DFT results

r²SCAN+rVV10 gives Ag3SnTe3 (R-3) an E_f of -0.04 eV per atom.
r²SCAN gives YCuTe2 (P3m1) an E_f of -1.06 eV per atom.
rev-vdW-DF2 gives Rb2OsO2F4 (I4/mmm) an E_f of -2.14 eV per atom.
r²SCAN+rVV10 predicts that NaSn3Se4 (Cmmm) has an E_f of -0.62 eV per atom.
r²SCAN predicts that Ag2CdSiS4 (Pna2_1) has an E_f of -0.58 eV per atom.
HSE06 gives BaLaFeO4 (I4mm) an E_f of -2.69 eV per atom.
r²SCAN predicts that MgZn2O3 (Cmc2_1) has an E_f of -2.06 eV per atom.
r²SCAN predicts that Ca4PdO6 (R-3c) has an E_f of -2.55 eV per atom.